Calculated properties

1. Cd₄Zn₂SeTe₅ (P1, triclinic), Cd-site Ga (GaCd) (site 3 of 4), 1-in-8 replacement: r2SCAN meta-GGA (remark: doubtful: the moment doesn't fit the electron count, so bands are partly filled on this k-mesh) M_tot per cell 0.667 Bohr magnetons, maximum spin magnetic moment on a single atom 0.162 Bohr magnetons
2. CuGaW₂O₈ (C2/c, monoclinic), O-site N (NO) (next to 1 Cu and 2 W), 1-in-32 replacement: r2SCAN meta-GGA M_tot per cell 1 Bohr magnetons, maximum spin magnetic moment on a single atom 0.317 Bohr magnetons
3. K₂FeC₄O₄ (Fddd, orthorhombic), Fe-site Mn (MnFe), 1-in-4 replacement: SCAN+rVV10 M_tot per cell 1 Bohr magnetons, maximum spin magnetic moment on a single atom 0.224 Bohr magnetons
4. ordered NbW₀.₅Mo₀.₅Se₄ (P3m1, trigonal), Nb-site vanadium (site 1 of 2), 1-in-8 replacement: r²SCAN+rVV10 (remark: doubtful: two programs disagree under rVV10) M_tot per cell 5.578 Bohr magnetons
5. B1 ZnO, Zn-site Na (NaZn), 1-in-27 replacement: optB88-vdW (remark: doubtful: the moment doesn't fit the electron count, so bands are partly filled on this k-mesh) M_tot per cell 0.892 Bohr magnetons, maximum spin magnetic moment on a single atom 0.032 Bohr magnetons
6. h-BN (P6₃/mmc, hexagonal), B-site Pb (PbB), 1-in-24 replacement: r2SCAN meta-GGA M_tot per cell 1 Bohr magnetons, maximum spin magnetic moment on a single atom 0.170 Bohr magnetons
7. HgGaAlS₃Se (P1, triclinic), neutral missing Ga atom (VGa), supercell of 35 atoms: DFT-LDA M_tot per cell 1 Bohr magnetons, maximum spin magnetic moment on a single atom 0.532 Bohr magnetons
8. NaCuMnSe₂ (Cm, monoclinic), Cu-site Zn (ZnCu), 1-in-6 replacement: GGA-PBEsol (remark: doubtful: it relaxed to a cell whose proportions differ from the given one's by over 8%) M_tot per cell 0.048 Bohr magnetons, maximum spin magnetic moment on a single atom 3.852 Bohr magnetons
9. TaNbO₅ (C2, monoclinic), O-site N (NO) (site 2 of 6), doped with 10% nitrogen: PBEsol+SOC M_tot per cell 1 Bohr magnetons, maximum spin magnetic moment on a single atom 0.486 Bohr magnetons, largest magnitude of the atomic orbital moment μL 0.007 Bohr magnetons
10. Sr₂SnF₈ (C2/m, monoclinic), Sn-site Nb (NbSn), 1-in-4 replacement: SOGGA11 M_tot per cell 1 Bohr magnetons, maximum spin magnetic moment on a single atom 0.792 Bohr magnetons
11. Ag₃TeSe₃Br (R3m, rhombohedral), Se-site Bi (BiSe), 1-in-12 replacement: GGA-PBEsol M_tot per cell 1 Bohr magnetons, maximum spin magnetic moment on a single atom 0.268 Bohr magnetons
12. rhombohedral LaAlO₃, Al-site Zn (ZnAl), 1-in-14 replacement: PBE0 M_tot per cell 1 Bohr magnetons, maximum spin magnetic moment on a single atom 0.103 Bohr magnetons
13. Bi2Sb2Se3Te3, neutral Sb-on-Te antisite (6-fold site) in a sheet, 20-atom cell: r2SCAN meta-GGA M_tot per cell 1 Bohr magnetons, maximum spin magnetic moment on a single atom 0.231 Bohr magnetons
14. SrV₂O₅ (Pmmn, orthorhombic), vanadium-site Fe (Fe_V), 1-in-8 replacement: r2SCAN meta-GGA (remark: doubtful: the moment doesn't fit the electron count, so bands are partly filled on this k-mesh) M_tot per cell 3.626 Bohr magnetons, maximum spin magnetic moment on a single atom 3.680 Bohr magnetons
15. Ca₆TiO₈ (Fm3̄m, cubic), neutral Ti on the Ca site (TiCa), supercell of 30 atoms: WC M_tot per cell 2 Bohr magnetons, maximum spin magnetic moment on a single atom 1.228 Bohr magnetons
16. Ir7Co (Fm-3m), Cu substituting for Co, 1 in 4: r2SCAN meta-GGA (remark: doubtful) M_tot per cell 11.72 Bohr magnetons
17. Ba₂CaUO₆ (P2₁/c, monoclinic), neutral missing U atom (VU), supercell of 40 atoms: HLE16 M_tot per cell 5.995 Bohr magnetons, maximum spin magnetic moment on a single atom 0.979 Bohr magnetons
18. Sr2Mn2OSe2F2 (I4/mmm), As substituting for Se, 1 in 8: B1WC (remark: doubtful) M_tot per cell 0.000 Bohr magnetons, maximum spin magnetic moment on a single atom 4.325 Bohr magnetons
19. LaTaN2O (Pmc21), Si substituting for N (6-fold site), 1 in 16: r2SCAN meta-GGA M_tot per cell 1 Bohr magnetons, maximum spin magnetic moment on a single atom 0.261 Bohr magnetons
20. α-Ga₂O₃ (R3̄c, rhombohedral), Ga-site Re (ReGa), 1-in-16 replacement: rMS-RPBEl M_tot per cell 2.075 Bohr magnetons
21. Sr₂CuF₆ (Cmce, orthorhombic), Cu-site Au (AuCu), 1-in-4 replacement: r2SCAN meta-GGA (remark: doubtful) M_tot per cell 0.000 Bohr magnetons, maximum spin magnetic moment on a single atom 0.773 Bohr magnetons
22. Y₂Sc₂GaN₅ (R3m, rhombohedral), Sc-site Pb (PbSc) (site 2 of 2), 1-in-6 replacement: r²SCAN+rVV10 M_tot per cell 1 Bohr magnetons, maximum spin magnetic moment on a single atom 0.192 Bohr magnetons
23. kesterite-type Cu₂ZnSnS₄, Sn-site Ir (IrSn), 1-in-4 replacement: optB88-vdW (remark: doubtful) M_tot per cell 0.995 Bohr magnetons, maximum spin magnetic moment on a single atom 0.450 Bohr magnetons
24. Al₄CO₄ (Cmc2₁, orthorhombic), Al-site Re (ReAl) (site 3 of 3), 1-in-16 replacement: AM05 M_tot per cell 2 Bohr magnetons, maximum spin magnetic moment on a single atom 1.426 Bohr magnetons
25. melilite-type Sr₂ZnGe₂OS₆, S-site Bi (BiS) (next to 1 Ge), 1-in-12 replacement: mBJ M_tot per cell 1 Bohr magnetons, maximum spin magnetic moment on a single atom 0.564 Bohr magnetons
26. USiS (P4/nmm, tetragonal), neutral missing Si atom (VSi), supercell of 24 atoms: HISS M_tot per cell 17 Bohr magnetons, maximum spin magnetic moment on a single atom 1.880 Bohr magnetons
27. Mn₂HfWO₈ (Cmmm, orthorhombic), O-site S (SO) (next to 2 Mn and 1 W), 1-in-16 replacement: GGA-PBEsol (remark: not the ground state) M_tot per cell 16 Bohr magnetons, maximum spin magnetic moment on a single atom 3.284 Bohr magnetons
28. Ga4Al4P7As (R3m), Si substituting for Al (site 4 of 4), 1 in 12: r²SCAN+D3(BJ)-ATM (remark: doubtful) M_tot per cell 0.125 Bohr magnetons, maximum spin magnetic moment on a single atom 0.017 Bohr magnetons
29. Ti₂Fe₂IrRhAl₂ (P4̄m2, tetragonal), neutral Ti on the Rh site (TiRh), supercell of 32 atoms: CAM-B3LYP M_tot per cell 1 Bohr magnetons, maximum spin magnetic moment on a single atom 0.810 Bohr magnetons
30. In₂Si₂O₇ (C2/m, monoclinic), In-site Li (LiIn), 1-in-6 replacement: GGA-PBEsol M_tot per cell 2 Bohr magnetons, maximum spin magnetic moment on a single atom 0.256 Bohr magnetons
31. LiCaGaF6 (P312), neutral F interstitial, 27-atom cell: vdW-DF-cx M_tot per cell 1 Bohr magnetons, maximum spin magnetic moment on a single atom 0.559 Bohr magnetons
32. InGa₄Al₂As₇ (R3m, rhombohedral), neutral missing As atom (VAs) (site 2 of 7), supercell of 42 atoms: GGA-PBEsol M_tot per cell 0.986 Bohr magnetons, maximum spin magnetic moment on a single atom 0.096 Bohr magnetons